Simulation summary

| Crystal | Space group | System | Functional | Result | expt. |
|---|---|---|---|---|---|
| Nb2O5 | I4/mmm | at p = 7.5 GPa | DFT (PBEsol) | a-axis lattice constant 5.190 Å; c 9.267 Å; ρ 3.536 g/cm³; mean distance to the closest neighbouring atom 1.874 Å | Nb2O5 (phase not stated) at ambient pressure: density 4.55 g/cm³ |
| K4OI2 | I4/mmm | - | DFT (PBE) | average volume per atom 36.4 Å³/atom | - |